We ran r²SCAN on Nb2CoPd [P4/mmm, no. 123] and found that its closest Nb–Co contact distance is 2.66 Å and its closest Pd–Pd contact distance is 2.81 Å.
We ran r²SCAN+U on Mg3V2Si4O14 [C2/c, no. 15] and found that its hole effective mass along the c axis is 2.0 m0.
We ran r²SCAN on Y2CoZnC [P4/mmm] and found that its density of states at the Fermi level is 0.51 per eV per atom.
When AgMnTiS4 [Imma, no. 74] is calculated with r²SCAN (remark: metallic, and in good metals electrons carry most of the heat), the B/G is 4.05, the longitudinal elastic wave velocity (v_l) is 5.05 km s⁻¹, the transverse sound velocity is 2.18 km s⁻¹, the average sound velocity is 2.46 km s⁻¹, the θ_D is 272 K and the minimum lattice thermal conductivity is 0.72 W/(m·K).
When Rb3K2NaBr6 [C2/m] is calculated with r²SCAN+rVV10, the energy spacing of the two uppermost valence bands is 0.00 eV.
When BaPd2Si2 [C2/c, no. 15] is calculated with r²SCAN, the average Bader charge of Ba is 1.32 e, the average Bader charge of Pd is -0.97 e and the average Bader charge of Si is 0.31 e.
We ran r²SCAN on W2P3 [C2/m, no. 12] and found that its density of states at the Fermi level is 0.30 per eV per atom.
When CrTi3Te8 [R-3m] is calculated with r²SCAN+rVV10, the PDOS(E_F) of chromium 3d orbitals per eV per atom of Cr is 0.17, the PDOS(E_F) of titanium 3d orbitals per eV per atom of Ti is 0.41, the PDOS(E_F) of tellurium 5s orbitals per eV per atom of Te is 0.003 and the PDOS(E_F) of tellurium 5p orbitals per eV per atom of Te is 0.24.
We ran HSE on Na2SrSn4 [C2/c, no. 15] and found that its calculated bandgap is 0.0 eV.
When WFe2B [Cmcm, no. 63] is calculated with r²SCAN, the volume per atom is 11 Å^3/atom.
We ran r²SCAN on LaPdGa [P-62m, no. 189] and found that its G-modulus is 30.9 GPa, its E-modulus is 82.6 GPa, its Poisson's ratio (μ) is 0.34, its ρ_calc is 8.04 g/cm3, its incompressibility K is 81.7 GPa and its universal elastic anisotropy (A_U) is 0.27.
When K3Sr2MoO6 [C2/m, no. 12] is calculated with r²SCAN+U, the number of electrons in occupied 3p states per K atom is 5.9, the barycentre of the filled part of the K 3p band referenced to the valence band edge E_v is -14.13 eV, the number of electrons in occupied 4d states per Mo atom is 3.5, the barycentre of the filled part of the Mo 4d band referenced to the valence band edge E_v is -4.44 eV, the number of electrons in occupied 2p states per O atom is 5.2 and the barycentre of the filled part of the O 2p band referenced to the valence band edge E_v is -2.95 eV.
We ran r²SCAN shifted to the HSE06 gap on BaHg2TcF8 [P-1, no. 2] and found that its direct absorption onset at α = 1 μm⁻¹ is 4.34 eV, its calculated optical absorption onset relative to E_g is 0.20 eV, its direct absorption onset at α = 10 μm⁻¹ is 5.78 eV, its coefficient of direct absorption for 589 nm light is 0.00 per μm and its η_max of an ideal 0.5 μm thick solar cell (direct transitions only) is 0.0 %.
We ran r²SCAN on La2Pt3Ge [Fmmm, no. 69] and found that its DOS at E_F with SOC is 0.37 per eV per atom.
We ran r²SCAN+rVV10 on Y4SbTe2Se [P2/m, no. 10] and found that its dip position in the reflection spectrum is 570 nm and its reflectance at the local minimum of the reflection spectrum is 22 %.
We ran r²SCAN+rVV10 on NpTe2Br2 [C2/m, no. 12] and found that its magnetization M is 0.0 μ_B/atom.